Task: estimate the B3LYP-D4/C-PCM with no outer waters result for aqueous [Ru(C5H7O2)(OH)(H2O)3]⁺ (octahedral, doublet, ligand bound by 2 carbonyl O; ligand, in any protonation state: acetylacetonate).
Answer: shortest bond length from Ru to the ligand's carbonyl O 2.011 Å, longest bond length from Ru to the ligand's carbonyl O 2.030 Å, bond length from Ru to hydroxide 1.951 Å, shortest bond length from Ru to water 2.074 Å and longest bond length from Ru to water 2.140 Å